Calculated properties

Ta2Hf2GeSi (P4mm, No. 99); PBEsol; lowest Γ-point phonon frequency excluding acoustic modes (imaginary reported as negative) 53.05 cm-1
ordered In0.6Ga0.4N (R3m, No. 160); PET-OMat-S (machine-learned potential); lowest Γ-point phonon frequency excluding acoustic modes (imaginary reported as negative) 57.69 cm-1; κ_l,avg (300 K) 47.00 W/m-K; in-plane (⊥ c) lattice thermal conductivity at 300 K 53.54 W/m-K; directionally averaged lattice thermal conductivity at 300 K without isotope scattering 48.37 W/m-K